[r²SCAN] ordered Hf₀.₈Zr₀.₂N [Immm], (001) plane strained biaxially by +1.5%: longest Hf bond length in the first coordination shell = 2.298 Å, (001) out-of-plane strain = -1.076 %
[GGA-PBEsol] Ru2Pt [C2/m]: mean atomic volume = 13.9 Å³/atom
[PET-MAD-S 1.6 (machine-learned potential)] SnSi₃CGe₃ [Cm]: isotropic shear modulus μ (Hill approximation) = 56.21 GPa, aggregate Young's modulus Y (VRH) = 138.6 GPa, Poisson's ratio (Voigt–Reuss–Hill average) = 0.233, HV (empirical estimate) = 8.487 GPa, aggregate compressional wave velocity VP = 5.941 km s⁻¹, shear sound speed (polycrystalline) = 3.505 km s⁻¹
[GGA-PBEsol] ordered Hf₀.₇₅Zr₀.₂₅N [Cmmm], (001) plane strained biaxially by -0.75%: density of states N(E) averaged over approximately EF ± 0.2 eV = 0.290 states/eV per atom, ΔE vs. the undeformed cell = 2.255 meV/atom, ⟨σ∥⟩ (tension positive) = -4.184 GPa